First-principles data

DFT-r2SCAN run on Ti3Ni2In [P4/mmm] finished: bulk modulus B_0 = 131 GPa
r²SCAN+DMFT at 600 K with a fixed double counting run on MnGaAl [No. 129], double counting: fixed, bands: r2scan, kelvin: 600, wavelength: 5000 finished: PM-phase bandgap E_g in the DMFT calculation of optical spectra = 0.0 eV, DMFT reflectance at 5000 nm = 79 %
r²SCAN+rVV10 run on CaRhAs2 [No. 62] finished: volume = 20 A^3/atom
Boltzmann equation in r²SCAN+U, with Ga's mass set to 52 run on alpha-CuGaO2, temperature: 300, mass of: Ga, mass: 52.0 finished: average lattice thermal conductivity at 300 K (BTE, r2SCAN+U) with the atomic mass of one element changed = 32.10 W/(m·K), maximum directional κ_lat at T = 300 K from the phonon BTE with r²SCAN+U force constants and an artificial mass for one element = 45.52 W/(m·K), r2SCAN+U BTE phonon thermal conductivity κ_ph in the direction of poorest heat conduction at 300 K, with one element's atomic mass changed = 25.39 W/(m·K), ratio of highest to lowest directional lattice thermal conductivity at 300 K from the Boltzmann transport equation with r2SCAN+U and a modified atomic mass for one element = 1.79, isotopically pure κ_lat at 300 K (orientational average, phonon BTE, r²SCAN+U, mass substitution on one element) = 32.66 W/(m·K), mean relative phonon linewidth at 300 K (BTE, r2SCAN+U, one element's mass changed) = 2.06 %
DFT-r2SCAN run on ZrNbC2 [No. 166] finished: shear modulus G = 198 GPa, Young modulus = 477 GPa; vs measured: Zr0.5Nb0.5C (alloy, Fm-3m): Young's modulus = 451 GPa (before irradiation)
DFT-r2SCAN run on Y2Tc2C3 [No. 12] finished: mass density = 6.79 g/cm3, decomposition energy (negative if stable) = -55 meV/atom, total density of states (TDOS) at E_F = 0.36 per eV per atom
DFT-PBEsol run on TiCrC2 [No. 194] finished: net magnetic moment μ = 0.0 μ_B/atom
r²SCAN+rVV10 run on YTa3O9 [P21/m], (10-2) surface finished: surface energy σ = 1.1 J/m²
DFT-r2SCAN run on calcium-ferrite-type CaGa2O4 finished: mass density = 5.61 g/cm3, decomposition energy (negative if stable) = 0 meV/atom, cohesive energy (E_coh) = 5.16 eV per atom
DFT-r2SCAN run on SrS2 [No. 140] finished: net magnetic moment μ = 0.0 μ_B/atom
r²SCAN+rVV10 run on La4CO3 [Cmmm] finished: volume = 18 A^3/atom
the Boltzmann equation for a metal (on r²SCAN's electron-phonon coupling, with PBEsol's spin-orbit correction) run on Os2Al3 [I4/mmm] finished: electron λ_mfp (300 K, r2SCAN, any SOC correction applied) = 8.1 nm, ρ_ph(300 K) from r2SCAN with any SOC correction = 22.01 μΩ cm, r2SCAN resistivity of a square wire of width 8 nm at 300 K, including any spin-orbit correction = 30.0 μΩ cm, τ_Drude(300 K) = 15.4 fs, ρ_max/ρ_min over directions (r2SCAN, SOC-corrected where applicable) = 3.90, ρ_ph(300 K) along the best-conducting direction (r2SCAN, SOC-corrected where applicable) = 16.56 μΩ cm
DFT-r2SCAN run on Mn5Ga6(2 0 -1) slab [No. 12] finished: surface energy σ = 1.2 J/m²
DFT-HSE06 run on Ca2LaTaO6 [No. 7] finished: theoretical direct band gap = 5.96 eV, theoretical SOC-corrected band gap = 5.76 eV, mass density = 6.04 g/cm3, decomposition energy (negative if stable) = -10 meV/atom
r²SCANh run on Lu2MoO6 [No. 150] finished: high-frequency dielectric constant = 4.58, minimum optical phonon frequency at q = 0 = 48 1/cm, highest Γ-point phonon frequency including LO–TO splitting = 815 1/cm
DFT-r2SCAN run on Y2Zr3Si4 [P21/c], (11-3) surface finished: work function φ = 3.5 eV